Mo(CH₂CHCH₂)₄ adsorbed on the Mo(110) surface / rev-vdW-DF2 (remark: this method missed its lab check on binding energies) / Gibbs adsorption energy within the harmonic approximation at 200 °C and 10 Pa: -1.49 eV / Gibbs adsorption energy within the harmonic approximation at 300 °C and 10 Pa: -1.23 eV / Gibbs adsorption energy within the harmonic approximation at 400 °C and 10 Pa: -0.97 eV
Ru(CH₂CHCHCH₂)(CO)₃ adsorbed on the Ru(0001) surface / optB88-vdW//rev-vdW-DF2 (remark: the same calculation in rev-vdW-DF2 missed its lab check on binding energies) / Gibbs adsorption energy within the harmonic approximation at 200 °C and 10 Pa: -2.58 eV / Gibbs adsorption energy within the harmonic approximation at 300 °C and 10 Pa: -2.26 eV / Gibbs adsorption energy within the harmonic approximation at 400 °C and 10 Pa: -1.95 eV
surface-bound MoBr₃ on silicon-terminated tetragonal MoSi₂(112) / RPBE//rev-vdW-DF2 (remark: the same calculation in rev-vdW-DF2 missed its lab check on binding energies) / Gibbs adsorption energy within the harmonic approximation at 200 °C and 10 Pa: -2.19 eV / Gibbs adsorption energy within the harmonic approximation at 300 °C and 10 Pa: -1.89 eV / Gibbs adsorption energy within the harmonic approximation at 400 °C and 10 Pa: -1.60 eV
SiCl₂/C54-TiSi₂(131) (Si/Ti-terminated, axis convention a < b < c) / r2SCAN+rVV10//rev-vdW-DF2 (remark: the same calculation in rev-vdW-DF2 missed its lab check on binding energies; some starts fell apart, so it may be short-lived) / Gibbs adsorption energy within the harmonic approximation at 200 °C and 10 Pa: -2.52 eV / Gibbs adsorption energy within the harmonic approximation at 300 °C and 10 Pa: -2.26 eV / Gibbs adsorption energy within the harmonic approximation at 400 °C and 10 Pa: -2.00 eV
SiCl₃F on Ni/Si-terminated NiSi(111) / r2SCAN+rVV10//rev-vdW-DF2 (remark: the same calculation in rev-vdW-DF2 missed its lab check on binding energies) / Gibbs adsorption energy within the harmonic approximation at 200 °C and 10 Pa: 0.79 eV / Gibbs adsorption energy within the harmonic approximation at 300 °C and 10 Pa: 1.03 eV / Gibbs adsorption energy within the harmonic approximation at 400 °C and 10 Pa: 1.26 eV